We ran ωB97M-V/SMD//B3LYP-D4 on Sn-O bond breaking by acid hydrolysis (H3O⁺, aqueous) in the Sn(OH)3-OSn(OH)3 cluster model of SnO2 (1 M etchant, +2 explicit H2O, hydrolytic cleavage) (remark: this method missed its lab check; the metal has fewer neighbors than in many solids, so may react far more easily than its film; the metal may hold too few waters; ωB97M-V's barriers on metals are below measured ones; forms with a further bridge, which can be much lower, were left out) and found that its gas-phase electronic part of the Gibbs energy barrier at 25 °C is 80.4 kJ/mol, its continuum solvation part of the Gibbs energy barrier at 25 °C is -31.8 kJ/mol, its zero-point part of the Gibbs energy barrier at 25 °C is 2.2 kJ/mol, its thermal enthalpy part of the Gibbs energy barrier at 25 °C is -3.4 kJ/mol and its entropic (-TΔS) part of the Gibbs energy barrier at 25 °C is 7.5 kJ/mol.
When HF-induced Si–Si bond scission in the silicon model cluster Si(SiH3)2(OH)–SiH3 in the aqueous phase (no further explicit waters, etchant at 1 mol/L, direct path with no adduct) is calculated with ωB97M-V/SMD//B3LYP-D4 (remark: this method missed its lab check), the gas-phase electronic part of the Gibbs energy barrier at 25 °C is 135.6 kJ/mol, the continuum solvation part of the Gibbs energy barrier at 25 °C is -5.9 kJ/mol, the zero-point part of the Gibbs energy barrier at 25 °C is -1.2 kJ/mol, the thermal enthalpy part of the Gibbs energy barrier at 25 °C is -3.1 kJ/mol and the entropic (-TΔS) part of the Gibbs energy barrier at 25 °C is 35.2 kJ/mol.
We ran ωB97M-V/SMD//B3LYP-D4 on the aqueous cleavage of the Si-Ge bond of SiH(GeH3)(OH)-GeH3 (a cluster model of SiGe) by HF2⁻ (3 further explicit waters, etchant at 1 mol/L, associative path) (remark: this method missed its lab check; a lower path may exist; ωB97M-V's barriers for Ge and SiGe are far above those from measured etch rates) and found that its gas-phase electronic part of the Gibbs energy barrier at 25 °C is -87.6 kJ/mol, its continuum solvation part of the Gibbs energy barrier at 25 °C is 75.7 kJ/mol, its zero-point part of the Gibbs energy barrier at 25 °C is 3.8 kJ/mol, its thermal enthalpy part of the Gibbs energy barrier at 25 °C is -1.4 kJ/mol and its entropic (-TΔS) part of the Gibbs energy barrier at 25 °C is 56.5 kJ/mol.
We ran ωB97M-V/SMD//B3LYP-D4 on Ge–Ge bond rupture on HF2⁻ attack in aqueous medium (germanium represented by the cluster GeF3–GeH3) (with 3 extra explicit water molecules and 1 M etchant, via an associative route) (remark: this method missed its lab check; B3LYP-D4 and ωB97M-V disagree, so the saddle may be misplaced; ωB97M-V's barriers for Ge and SiGe are far above those from measured etch rates) and found that its gas-phase electronic part of the Gibbs energy barrier at 25 °C is 140.5 kJ/mol, its continuum solvation part of the Gibbs energy barrier at 25 °C is -10.7 kJ/mol, its zero-point part of the Gibbs energy barrier at 25 °C is -3.4 kJ/mol, its thermal enthalpy part of the Gibbs energy barrier at 25 °C is -3.1 kJ/mol and its entropic (-TΔS) part of the Gibbs energy barrier at 25 °C is 7.2 kJ/mol.
When the reaction of the silicon oxynitride model cluster SiF3-OSi(NH2)3 with aqueous F⁻ to break the Si–O bond (with 3 extra explicit water molecules and 1 M etchant, via an associative route) is calculated with ωB97M-V/SMD//B3LYP-D4 (remark: this method missed its lab check), the gas-phase electronic part of the Gibbs energy barrier at 25 °C is 53.9 kJ/mol, the continuum solvation part of the Gibbs energy barrier at 25 °C is 3.6 kJ/mol, the zero-point part of the Gibbs energy barrier at 25 °C is -3.3 kJ/mol, the thermal enthalpy part of the Gibbs energy barrier at 25 °C is 0.2 kJ/mol and the entropic (-TΔS) part of the Gibbs energy barrier at 25 °C is -4.3 kJ/mol.
We ran ωB97M-V/SMD//B3LYP-D4 on the aqueous cleavage of the Ge-Si bond of Ge(SiH3)2(OH)-SiH3 (a cluster model of SiGe) by OH⁻ (3 further explicit waters, etchant at 1 mol/L, direct path with no adduct) (remark: this method missed its lab check; ωB97M-V's barriers for Ge and SiGe are far above those from measured etch rates) and found that its gas-phase electronic part of the Gibbs energy barrier at 25 °C is -27.5 kJ/mol, its continuum solvation part of the Gibbs energy barrier at 25 °C is 66.7 kJ/mol, its zero-point part of the Gibbs energy barrier at 25 °C is -3.8 kJ/mol, its thermal enthalpy part of the Gibbs energy barrier at 25 °C is -0.1 kJ/mol and its entropic (-TΔS) part of the Gibbs energy barrier at 25 °C is 52.1 kJ/mol.
When the aqueous Si(OSiH3)(GeH3)2-GeH3 + HO2⁻ reaction (oxidation at the Si–Ge bond, cluster model of SiGe under native oxide) (3 additional explicit water molecules, 1 M etchant, stepwise oxidation) is calculated with ωB97M-V/SMD//B3LYP-D4 (remark: this method missed its lab check; rough, as its top isn't a saddle; ωB97M-V's barriers for Ge and SiGe are far above those from measured etch rates), the gas-phase electronic part of the Gibbs energy barrier at 25 °C is -26.5 kJ/mol, the continuum solvation part of the Gibbs energy barrier at 25 °C is -6.5 kJ/mol, the zero-point part of the Gibbs energy barrier at 25 °C is 6.6 kJ/mol, the thermal enthalpy part of the Gibbs energy barrier at 25 °C is 3.6 kJ/mol and the entropic (-TΔS) part of the Gibbs energy barrier at 25 °C is 47.3 kJ/mol.
When the rupture of the Si–N linkage of Si(OH)3–NHSiH3 (a molecular model of silicon nitride) by H3PO4 and H3O⁺ acting together in water (3 additional explicit water molecules, 1 M preassociated etchant, associative pathway) is calculated with ωB97M-V/SMD//B3LYP-D4 (remark: this method missed its lab check; ωB97M-V's Si-N barriers are far below those from measured etch rates), the gas-phase electronic part of the Gibbs energy barrier at 25 °C is -55.6 kJ/mol, the continuum solvation part of the Gibbs energy barrier at 25 °C is 14.9 kJ/mol, the zero-point part of the Gibbs energy barrier at 25 °C is 15.1 kJ/mol, the thermal enthalpy part of the Gibbs energy barrier at 25 °C is -3.3 kJ/mol and the entropic (-TΔS) part of the Gibbs energy barrier at 25 °C is 61.1 kJ/mol.
When the aqueous cleavage of the Si-N bond of SiF3-NH2 (a cluster model of silicon nitride) by acid hydrolysis with H3O⁺ (3 further explicit waters, etchant at 1 mol/L, associative path) is calculated with ωB97M-V/SMD//B3LYP-D4 (remark: this method missed its lab check; probably too high, as the hydronium must stay beside the bond; ωB97M-V's Si-N barriers are far below those from measured etch rates), the gas-phase electronic part of the Gibbs energy barrier at 25 °C is 30.1 kJ/mol, the continuum solvation part of the Gibbs energy barrier at 25 °C is 53.5 kJ/mol, the zero-point part of the Gibbs energy barrier at 25 °C is -14.3 kJ/mol, the thermal enthalpy part of the Gibbs energy barrier at 25 °C is 4.8 kJ/mol and the entropic (-TΔS) part of the Gibbs energy barrier at 25 °C is -14.3 kJ/mol.
We ran ωB97M-V/SMD//B3LYP-D4 on the aqueous Zr(OH)3-OZr(OH)3 + H2O2 reaction (Zr–O cleaved, etchant O–O bond preserved, ZrO2 cluster model) (plus 3 explicit H2O, etchant conc. 1 M, route beginning with attachment of the incoming group to the metal) (remark: this method missed its lab check; the metal has fewer neighbors than in many solids, so may react far more easily than its film; the metal may hold too few waters; ωB97M-V's barriers on metals are below measured ones; forms with a further bridge, which can be much lower, were left out) and found that its gas-phase electronic part of the Gibbs energy barrier at 25 °C is 115.9 kJ/mol, its continuum solvation part of the Gibbs energy barrier at 25 °C is -65.7 kJ/mol, its zero-point part of the Gibbs energy barrier at 25 °C is 4.3 kJ/mol, its thermal enthalpy part of the Gibbs energy barrier at 25 °C is -2.7 kJ/mol and its entropic (-TΔS) part of the Gibbs energy barrier at 25 °C is 5.9 kJ/mol.
When Si–Ge oxidation by H2O2(aq) in SiGe modeled as the SiF3-GeH3 cluster (3 additional explicit water molecules, 1 M etchant, stepwise oxidation) is calculated with ωB97M-V/SMD//B3LYP-D4 (remark: this method missed its lab check; ωB97M-V's barriers for Ge and SiGe are far above those from measured etch rates), the gas-phase electronic part of the Gibbs energy barrier at 25 °C is -12.1 kJ/mol, the continuum solvation part of the Gibbs energy barrier at 25 °C is 19.0 kJ/mol, the zero-point part of the Gibbs energy barrier at 25 °C is 0.5 kJ/mol, the thermal enthalpy part of the Gibbs energy barrier at 25 °C is -1.5 kJ/mol and the entropic (-TΔS) part of the Gibbs energy barrier at 25 °C is 56.2 kJ/mol.
We ran ωB97M-V/SMD//B3LYP-D4 on aqueous Si–Si oxidation with HO2⁻ as the oxidant at the SiF2-Si edge unit of a Si(100) cluster model (ten-atom Si cage, dangling bonds saturated with hydrogen) (3 additional explicit water molecules, 1 M etchant, stepwise oxidation) (remark: this method missed its lab check; rough, as its top isn't a saddle) and found that its gas-phase electronic part of the Gibbs energy barrier at 25 °C is -90.6 kJ/mol, its continuum solvation part of the Gibbs energy barrier at 25 °C is 54.2 kJ/mol, its zero-point part of the Gibbs energy barrier at 25 °C is 6.4 kJ/mol, its thermal enthalpy part of the Gibbs energy barrier at 25 °C is 0.4 kJ/mol and its entropic (-TΔS) part of the Gibbs energy barrier at 25 °C is 55.4 kJ/mol.
We ran ωB97M-V/SMD//B3LYP-D4 on the aqueous cleavage of the Si-N bond of SiF3-NHSiH3 (a cluster model of silicon nitride) by water (helped by acetic acid) (with 3 extra explicit water molecules and 1 M etchant, via an associative route) (remark: this method missed its lab check; ωB97M-V's Si-N barriers are far below those from measured etch rates) and found that its gas-phase electronic part of the Gibbs energy barrier at 25 °C is -9.1 kJ/mol, its continuum solvation part of the Gibbs energy barrier at 25 °C is -25.3 kJ/mol, its zero-point part of the Gibbs energy barrier at 25 °C is 0.1 kJ/mol, its thermal enthalpy part of the Gibbs energy barrier at 25 °C is -4.1 kJ/mol and its entropic (-TΔS) part of the Gibbs energy barrier at 25 °C is 63.3 kJ/mol.
When the aqueous cleavage of the Ga-O bond of [Ga(OH)3-OSi(OH)3]⁻ (a cluster model of a silicate of Ga) by water (3 further explicit waters, in pure water, hydrolysis) is calculated with ωB97M-V/SMD//B3LYP-D4 (remark: this method missed its lab check; the metal has fewer neighbors than in many solids, so may react far more easily than its film; the metal may hold too few waters; ωB97M-V's barriers on metals are below measured ones; forms with a further bridge, which can be much lower, were left out), the gas-phase electronic part of the Gibbs energy barrier at 25 °C is 105.4 kJ/mol, the continuum solvation part of the Gibbs energy barrier at 25 °C is -28.1 kJ/mol, the zero-point part of the Gibbs energy barrier at 25 °C is -6.1 kJ/mol, the thermal enthalpy part of the Gibbs energy barrier at 25 °C is -1.7 kJ/mol and the entropic (-TΔS) part of the Gibbs energy barrier at 25 °C is 3.2 kJ/mol.
We ran ωB97M-V/SMD//B3LYP-D4 on the splitting of the Si–O linkage of Si(NH2)2(OH)-OSiH3 (a molecular model of silicon oxynitride) by the OH⁻ anion in aqueous media (with 3 extra explicit water molecules and 1 M etchant, via an associative route) (remark: this method missed its lab check) and found that its gas-phase electronic part of the Gibbs energy barrier at 25 °C is 48.1 kJ/mol, its continuum solvation part of the Gibbs energy barrier at 25 °C is 1.8 kJ/mol, its zero-point part of the Gibbs energy barrier at 25 °C is -1.7 kJ/mol, its thermal enthalpy part of the Gibbs energy barrier at 25 °C is -7.2 kJ/mol and its entropic (-TΔS) part of the Gibbs energy barrier at 25 °C is 16.9 kJ/mol.
We ran ωB97M-V/SMD//B3LYP-D4 on the aqueous cleavage of the Si-N bond of Si(NH2)3-NHSi(NH2)3 (a cluster model of silicon nitride) by OH⁻ (3 further explicit waters, etchant at 1 mol/L, associative path) (remark: this method missed its lab check; ωB97M-V's Si-N barriers are far below those from measured etch rates) and found that its gas-phase electronic part of the Gibbs energy barrier at 25 °C is -38.1 kJ/mol, its continuum solvation part of the Gibbs energy barrier at 25 °C is 24.9 kJ/mol, its zero-point part of the Gibbs energy barrier at 25 °C is 21.7 kJ/mol, its thermal enthalpy part of the Gibbs energy barrier at 25 °C is -8.2 kJ/mol and its entropic (-TΔS) part of the Gibbs energy barrier at 25 °C is 71.9 kJ/mol.
We ran ωB97M-V/SMD//B3LYP-D4 on the wet-etch step in which HF in water breaks the Si-N bond of the SiCN cluster model Si(CH2SiH3)(OH)2-NHSiH3 (with 3 extra explicit water molecules and 1 M etchant, via an associative route) (remark: this method missed its lab check; ωB97M-V's Si-N barriers are far below those from measured etch rates) and found that its gas-phase electronic part of the Gibbs energy barrier at 25 °C is 20.9 kJ/mol, its continuum solvation part of the Gibbs energy barrier at 25 °C is -36.8 kJ/mol, its zero-point part of the Gibbs energy barrier at 25 °C is 15.4 kJ/mol, its thermal enthalpy part of the Gibbs energy barrier at 25 °C is -1.1 kJ/mol and its entropic (-TΔS) part of the Gibbs energy barrier at 25 °C is 53.7 kJ/mol.
When aqueous Zr-O scission with F⁻ as the etching species (Zr(OH)2F-OZr(OH)3 cluster for ZrO2) (plus 3 explicit H2O, etchant conc. 1 M, route beginning with attachment of the incoming group to the metal) is calculated with ωB97M-V/SMD//B3LYP-D4 (remark: this method missed its lab check; the metal has fewer neighbors than in many solids, so may react far more easily than its film; the metal may hold too few waters; ωB97M-V's barriers on metals are below measured ones; forms with a further bridge, which can be much lower, were left out), the gas-phase electronic part of the Gibbs energy barrier at 25 °C is 52.8 kJ/mol, the continuum solvation part of the Gibbs energy barrier at 25 °C is -2.4 kJ/mol, the zero-point part of the Gibbs energy barrier at 25 °C is 3.1 kJ/mol, the thermal enthalpy part of the Gibbs energy barrier at 25 °C is -2.7 kJ/mol and the entropic (-TΔS) part of the Gibbs energy barrier at 25 °C is 5.8 kJ/mol.
We ran ωB97M-V/SMD//B3LYP-D4 on the rupture of the Si–N linkage of Si(OH)3–NHSi(OH)3 (a molecular model of silicon nitride) by HF and H3O⁺ acting together in water (3 additional explicit water molecules, 1 M preassociated etchant, associative pathway) (remark: this method missed its lab check; ωB97M-V's Si-N barriers are far below those from measured etch rates) and found that its gas-phase electronic part of the Gibbs energy barrier at 25 °C is 0.2 kJ/mol, its continuum solvation part of the Gibbs energy barrier at 25 °C is 23.1 kJ/mol, its zero-point part of the Gibbs energy barrier at 25 °C is -3.4 kJ/mol, its thermal enthalpy part of the Gibbs energy barrier at 25 °C is -2.4 kJ/mol and its entropic (-TΔS) part of the Gibbs energy barrier at 25 °C is 6.2 kJ/mol.
We ran ωB97M-V/SMD//B3LYP-D4 on GeH(GeH3)F-H oxidation at the Ge-H bond (Ge cluster model, oxidant: H2O2, solvent: water) (3 additional explicit water molecules, 1 M etchant, stepwise oxidation) (remark: this method missed its lab check; probably too high, as this functional overestimates saddles with a long O-O bond; ωB97M-V's barriers for Ge and SiGe are far above those from measured etch rates) and found that its gas-phase electronic part of the Gibbs energy barrier at 25 °C is 78.7 kJ/mol, its continuum solvation part of the Gibbs energy barrier at 25 °C is 12.5 kJ/mol, its zero-point part of the Gibbs energy barrier at 25 °C is 0.1 kJ/mol, its thermal enthalpy part of the Gibbs energy barrier at 25 °C is 0.2 kJ/mol and its entropic (-TΔS) part of the Gibbs energy barrier at 25 °C is 52.6 kJ/mol.
We ran ωB97M-V/SMD//B3LYP-D4 on Hf–N bond cleavage in Hf(OH)3-NH2 (a cluster model of an oxidized hafnium nitride surface) by HF in aqueous solution (plus 3 explicit H2O, etchant conc. 1 M, route beginning with attachment of the incoming group to the metal) (remark: this method missed its lab check; the metal has fewer neighbors than in many solids, so may react far more easily than its film; the metal may hold too few waters; ωB97M-V's barriers on metals are below measured ones) and found that its gas-phase electronic part of the Gibbs energy barrier at 25 °C is 58.7 kJ/mol, its continuum solvation part of the Gibbs energy barrier at 25 °C is -2.8 kJ/mol, its zero-point part of the Gibbs energy barrier at 25 °C is 1.0 kJ/mol, its thermal enthalpy part of the Gibbs energy barrier at 25 °C is -2.2 kJ/mol and its entropic (-TΔS) part of the Gibbs energy barrier at 25 °C is 3.9 kJ/mol.
We ran ωB97M-V/SMD//B3LYP-D4 on the wet-etch step in which HF in water breaks the Si-Cl bond of SiH3-Cl (with 3 extra explicit water molecules and 1 M etchant, via an associative route) (remark: this method missed its lab check; rough, as its top isn't a saddle) and found that its gas-phase electronic part of the Gibbs energy barrier at 25 °C is 252.6 kJ/mol, its continuum solvation part of the Gibbs energy barrier at 25 °C is -254.9 kJ/mol, its zero-point part of the Gibbs energy barrier at 25 °C is 4.9 kJ/mol, its thermal enthalpy part of the Gibbs energy barrier at 25 °C is 4.9 kJ/mol and its entropic (-TΔS) part of the Gibbs energy barrier at 25 °C is 28.6 kJ/mol.
We ran ωB97M-V/SMD//B3LYP-D4 on the wet-etch step in which H3PO4 in water breaks the Si-N bond of the SiCN cluster model Si(CH2SiH3)(OH)2-NHSiH3 (with 3 extra explicit water molecules and 1 M etchant, via an associative route) (remark: this method missed its lab check; ωB97M-V's Si-N barriers are far below those from measured etch rates) and found that its gas-phase electronic part of the Gibbs energy barrier at 25 °C is -61.6 kJ/mol, its continuum solvation part of the Gibbs energy barrier at 25 °C is 20.4 kJ/mol, its zero-point part of the Gibbs energy barrier at 25 °C is 18.6 kJ/mol, its thermal enthalpy part of the Gibbs energy barrier at 25 °C is -5.3 kJ/mol and its entropic (-TΔS) part of the Gibbs energy barrier at 25 °C is 67.2 kJ/mol.
We ran ωB97M-V/SMD//B3LYP-D4 on Si–Si bond scission by aqueous HF2⁻ in SiH2(OH)-Si(GeH3)3 (SiGe cluster model) (with 3 extra explicit water molecules and 1 M etchant, via an associative route) (remark: this method missed its lab check) and found that its gas-phase electronic part of the Gibbs energy barrier at 25 °C is -95.5 kJ/mol, its continuum solvation part of the Gibbs energy barrier at 25 °C is 79.9 kJ/mol, its zero-point part of the Gibbs energy barrier at 25 °C is 12.9 kJ/mol, its thermal enthalpy part of the Gibbs energy barrier at 25 °C is -2.1 kJ/mol and its entropic (-TΔS) part of the Gibbs energy barrier at 25 °C is 61.3 kJ/mol.
We ran ωB97M-V/SMD//B3LYP-D4 on Si-Ge cleavage by aqueous HO2⁻ (O-O bond preserved) in a SiH2(GeH3)-GeH3 cluster representing SiGe (with 3 extra explicit water molecules and 1 M etchant, via an associative route) (remark: this method missed its lab check; ωB97M-V's barriers for Ge and SiGe are far above those from measured etch rates) and found that its gas-phase electronic part of the Gibbs energy barrier at 25 °C is -77.5 kJ/mol, its continuum solvation part of the Gibbs energy barrier at 25 °C is 77.2 kJ/mol, its zero-point part of the Gibbs energy barrier at 25 °C is -10.0 kJ/mol, its thermal enthalpy part of the Gibbs energy barrier at 25 °C is 2.6 kJ/mol and its entropic (-TΔS) part of the Gibbs energy barrier at 25 °C is 44.4 kJ/mol.
When the wet-etch step in which HCl in water breaks the Ge-O bond of the GeO2 cluster model Ge(OH)F2-OGe(OH)3 (3 additional explicit water molecules, 1 M preassociated etchant, associative pathway) is calculated with ωB97M-V/SMD//B3LYP-D4 (remark: this method missed its lab check), the gas-phase electronic part of the Gibbs energy barrier at 25 °C is 49.0 kJ/mol, the continuum solvation part of the Gibbs energy barrier at 25 °C is -16.6 kJ/mol, the zero-point part of the Gibbs energy barrier at 25 °C is -6.4 kJ/mol, the thermal enthalpy part of the Gibbs energy barrier at 25 °C is 0.2 kJ/mol and the entropic (-TΔS) part of the Gibbs energy barrier at 25 °C is -0.6 kJ/mol.
When the aqueous cleavage of the Ge-O bond of GeF3-OSiH3 (a cluster model of SiGe's oxide) by H2O2 (keeping its O-O bond) (3 further explicit waters, etchant at 1 mol/L, associative path) is calculated with ωB97M-V/SMD//B3LYP-D4 (remark: this method missed its lab check), the gas-phase electronic part of the Gibbs energy barrier at 25 °C is 10.5 kJ/mol, the continuum solvation part of the Gibbs energy barrier at 25 °C is 52.5 kJ/mol, the zero-point part of the Gibbs energy barrier at 25 °C is -8.0 kJ/mol, the thermal enthalpy part of the Gibbs energy barrier at 25 °C is 0.7 kJ/mol and the entropic (-TΔS) part of the Gibbs energy barrier at 25 °C is -3.2 kJ/mol.
When the aqueous cleavage of the Si-N bond of Si(NH2)2(OH)-NHSiH3 (a cluster model of silicon nitride) by OH⁻ (no further explicit waters, etchant at 1 mol/L, associative path) is calculated with ωB97M-V/SMD//B3LYP-D4 (remark: this method missed its lab check; with so few waters the separated reactants lie too high, so the etchant seems too reactive; ωB97M-V's Si-N barriers are far below those from measured etch rates), the gas-phase electronic part of the Gibbs energy barrier at 25 °C is 25.9 kJ/mol, the continuum solvation part of the Gibbs energy barrier at 25 °C is 40.6 kJ/mol, the zero-point part of the Gibbs energy barrier at 25 °C is -1.7 kJ/mol, the thermal enthalpy part of the Gibbs energy barrier at 25 °C is -3.6 kJ/mol and the entropic (-TΔS) part of the Gibbs energy barrier at 25 °C is 8.8 kJ/mol.
When the aqueous cleavage of the Si-O bond of SiH-O at a corner of the cage Si4O6, whose other corners bear H (a cluster model of hydrogen silsesquioxane) by HF (with 3 extra explicit water molecules and 1 M etchant, via an associative route) is calculated with ωB97M-V/SMD//B3LYP-D4 (remark: this method missed its lab check), the gas-phase electronic part of the Gibbs energy barrier at 25 °C is -10.2 kJ/mol, the continuum solvation part of the Gibbs energy barrier at 25 °C is -3.2 kJ/mol, the zero-point part of the Gibbs energy barrier at 25 °C is 1.5 kJ/mol, the thermal enthalpy part of the Gibbs energy barrier at 25 °C is 1.2 kJ/mol and the entropic (-TΔS) part of the Gibbs energy barrier at 25 °C is 49.5 kJ/mol.
When Ge-N cleavage by aqueous HF2⁻ etchant on surface-oxidized Ge nitride (surface cluster model Ge(OH)3-NHGe(OH)3) (with 3 extra explicit water molecules and 1 M etchant, via an associative route) is calculated with ωB97M-V/SMD//B3LYP-D4 (remark: this method missed its lab check), the gas-phase electronic part of the Gibbs energy barrier at 25 °C is 19.3 kJ/mol, the continuum solvation part of the Gibbs energy barrier at 25 °C is 12.0 kJ/mol, the zero-point part of the Gibbs energy barrier at 25 °C is -4.3 kJ/mol, the thermal enthalpy part of the Gibbs energy barrier at 25 °C is -0.8 kJ/mol and the entropic (-TΔS) part of the Gibbs energy barrier at 25 °C is 1.5 kJ/mol.
We ran ωB97M-V/SMD//B3LYP-D4 on the cleavage of the Hf–O bond by aqueous HF2⁻ in the Hf(OH)3-OHf(OH)3 cluster model of HfO2 (plus 2 explicit H2O, etchant conc. 1 M, route beginning with attachment of the incoming group to the metal) (remark: this method missed its lab check; the metal has fewer neighbors than in many solids, so may react far more easily than its film; the metal may hold too few waters; ωB97M-V's barriers on metals are below measured ones; forms with a further bridge, which can be much lower, were left out) and found that its gas-phase electronic part of the Gibbs energy barrier at 25 °C is 57.8 kJ/mol, its continuum solvation part of the Gibbs energy barrier at 25 °C is 1.6 kJ/mol, its zero-point part of the Gibbs energy barrier at 25 °C is 2.2 kJ/mol, its thermal enthalpy part of the Gibbs energy barrier at 25 °C is -2.1 kJ/mol and its entropic (-TΔS) part of the Gibbs energy barrier at 25 °C is 3.7 kJ/mol.
When the wet chemical oxidation of the Si-Si bond of Si(SiH3)F2-SiH3 (Si cluster model) with aqueous HOCl (3 additional explicit water molecules, 1 M etchant, stepwise oxidation) is calculated with ωB97M-V/SMD//B3LYP-D4 (remark: this method missed its lab check), the gas-phase electronic part of the Gibbs energy barrier at 25 °C is 65.5 kJ/mol, the continuum solvation part of the Gibbs energy barrier at 25 °C is -60.4 kJ/mol, the zero-point part of the Gibbs energy barrier at 25 °C is 3.6 kJ/mol, the thermal enthalpy part of the Gibbs energy barrier at 25 °C is -1.2 kJ/mol and the entropic (-TΔS) part of the Gibbs energy barrier at 25 °C is 55.8 kJ/mol.